First-principles data

Ba2TiTaO6 (P4/mmm) / DFT-PBE / lattice constant a: 4.079 Å / lattice constant c: 8.182 Å / density: 7.311 g/cm³ / mean distance to the nearest neighbour: 2.187 Å / shortest distance from Ta to its first shell of neighbours: 2.017 Å / longest distance from Ta to its first shell of neighbours: 2.040 Å